{"formula": "amorphous InGaZnO4", "case": "In atom (bonded to 5 O and 1 H; to 5 O without the defect; 1.92 Å from the defect) at an O vacancy holding one H (charge +1; as H on metal; the missing O was bonded to 1 In, 1 Ga and 1 Zn; nearest metals In at 1.9 Å, Ga at 2.3 Å, Zn at 2.4 Å, In at 2.8 Å and In at 3.4 Å)", "xc": "r2SCAN", "remark": "not checked against measurements; a learned potential made the glass; without the cell's charged background, about 0.2 eV higher per unit of positive charge; with the core hole its sign may differ", "initial-state indium 1s core-electron binding energy minus its mean value in the film without defects [eV]": 0.53, "In 1s BE shift (initial state only, same atom, defective minus pristine) [eV]": 0.06}
{"formula": "amorphous multicomponent oxide with In, Ga and Zn cations in a mole ratio of 4:1:1", "case": "In atom (bonded to 5 O; to 6 O without the defect; 2.57 Å from the defect) at an O vacancy (charge +2; the missing O was bonded to 3 In and 1 Zn; nearest metals In at 2.4 Å, In at 2.6 Å, Zn at 2.6 Å, In at 2.7 Å and In at 3.3 Å)", "xc": "r2SCAN", "remark": "not checked against measurements; a learned potential made the glass; without the cell's charged background, about 0.2 eV higher per unit of positive charge; with the core hole its sign may differ", "initial-state indium 1s core-electron binding energy minus its mean value in the film without defects [eV]": 0.19, "In 1s BE shift (initial state only, same atom, defective minus pristine) [eV]": 0.30}